Computed values

RhZnCl6 (#148) was studied in PBEsol+DMFT, where its computed band gap equals 0.00 eV.
TaSi3C4 (#160) was studied in SevenNet-l3i5 (machine-learned potential), where its bulk modulus equals 189 GPa.
Within DFT (PBEsol), Mn6RuPd (Pm-3) (on the lattice of V6RuPd) is found to have a density of states within about 0.2 eV of the Fermi level of 1.634 states/eV per atom, a spin polarisation near the Fermi level of 53.14 % and a largest spin moment on one atom of 1.990 μB.
Within MACE-MPA-0 (machine-learned potential), CdCsAs3O6 (#146) is found to have a volume of 21.7 Å³/atom.
Within HSE06 hybrid DFT, BaAs2O6 (#15) is found to have a computed smallest direct gap of 5.014 eV.
Al4GaN2P3 (#160) ((10-10) biaxial strain, ε = -0.8%) was studied in DFT (PBEsol), where its computed band gap equals 0.00 eV.
Within PET-OMat-S (machine-learned potential), Ni2Ru5Ge4 (#156) is found to have an energy of formation of -0.06 eV/atom.
Si2CSn (#25) (at 3 GPa) was studied in v2-sregTM, where its computed band gap equals 0.00 eV.
Ag2SrF8 (#97) was studied in r2SCAN meta-GGA (remark: doubtful: two programs disagree under PBEsol), where its reflectance at 589 nm equals 10.11 %.
AuIrBa2 (#160) was studied in revTPSS (remark: doubtful: it includes the strain energy of another functional's geometry), where its energy of formation equals -0.18 eV/atom.
HfTiCSi (Pm) (+2% biaxial strain in the (100) plane) was studied in r2SCAN meta-GGA, where its longest distance from Ti to its first shell of neighbours equals 2.395 Å and its strain normal to the (100) plane equals -1.018 %.
Zn3NaCsO4 (#8) was studied in r2SCAN meta-GGA, where its mean electron mass equals 0.29 m_e.
Within PET-OMat-S (machine-learned potential), anti-CdCl2-type Cs2O is found to have a lowest optical phonon at the zone centre (negative if imaginary) of 50.32 cm⁻¹.
Mo8Nb (#139) ((001) biaxial strain, ε = +1%) was studied in HSEsol, where its volume equals 15.6 Å³/atom.
Within PET-OMat-S (machine-learned potential), Cu6RhNi (#123) is found to have a lowest optical phonon at the zone centre (negative if imaginary) of 109.4 cm⁻¹.
Within r2SCAN+D3(BJ), 14H-SiC is found to have a mean electron mass of 0.46 m_e. In the lab, SiC (alpha, wurtzite, P63mc) shows an electron mass of 0.6 m_e (300 K).
Within r2SCAN meta-GGA, In2BaO4 (#11) ((100) biaxial strain, ε = +0.8%) is found to have a longest distance from In to its first shell of neighbours of 2.269 Å and a strain normal to the (100) plane of -0.529 %.
Within r2SCAN meta-GGA, Ca8Ir (Fm-3m) is found to have a density of 2.409 g/cm³, a mean distance to the nearest neighbour of 3.020 Å, a lattice constant a of 11.22 Å and a mean distance from the Ir site to its 6 nearest neighbours of 2.749 Å.
W5V7 (#65) was studied in r2SCAN meta-GGA, where its volume equals 14.4 Å³/atom.
Within DFT (PBEsol), AlNb2 (#139) is found to have an elastic Debye temperature of 369.3 K.
Within r2SCAN meta-GGA, Mo4Ta3Hf (#123) is found to have a density of states within about 0.2 eV of the Fermi level of 0.939 states/eV per atom.
Within r2SCAN-L, Hf2Zr3N4 (P-3m1) (-1.5% biaxial strain in the (0001) plane) (remark: doubtful: the average over energy may be far from the value at the Fermi level itself, and can even change the other way) is found to have a density of states within about 0.2 eV of the Fermi level of 0.388 states/eV per atom.
ScNaCs2Cl6 (#123) (P4/mmm-type order, 67% pairs of dissimilar atoms) was studied in HSE06+BSE, where its binding energy of the lowest direct exciton equals 1.495 eV, its energy of the lowest bright exciton equals 3.576 eV and its refractive index at 589 nm with excitons equals 1.812.
Within r2SCANh+SOC, GeH2Br2 (#12) (in the GeH2Cl2 lattice) is found to have a computed band gap of 3.24 eV.
PdNi12Ag3 (P4/mmm) was studied in DFT (PBEsol), where its net moment equals 0.41 μB/atom.
PtUSb (#194) was studied in HSE06 hybrid DFT, where its computed band gap equals 0.00 eV.
Within r2SCAN+rVV10, Ge3AsO4F3 (#146) is found to have a mean electron mass of 1.17 m_e.
Within DFT (PBEsol), PuRbCO5 (#194) is found to have a shear modulus (Hill average) of 23.02 GPa, a Young's modulus (Hill average) of 55.76 GPa, an elastic constant C11 of 120.5 GPa, an elastic constant C12 of 43.71 GPa, an elastic constant C13 of 14.07 GPa and an elastic constant C33 of 19.88 GPa.
GaV2Si (#194) was studied in r2SCAN+SOC, where its volume equals 15.0 Å³/atom.
Al2Hg2MgCa (#164) was studied in SevenNet-0 (machine-learned potential) (remark: without LO-TO splitting), where its top optical phonon equals 234 cm-1.
Within r2SCAN meta-GGA, Fe5Co2Ni (Cmm2) (+2% uniaxial strain along [100]) is found to have a net moment of 2.21 μB/atom.
Within r2SCAN meta-GGA, GaRu8 (#139) is found to have an elastic constant C33 of 470.6 GPa, an elastic constant C44 of 187.5 GPa, a Poisson's ratio (Hill average) of 0.274, a longitudinal speed of sound in a polycrystal of 6.443 km/s, a transverse speed of sound in a polycrystal of 3.595 km/s and an elastic Debye temperature of 498.2 K.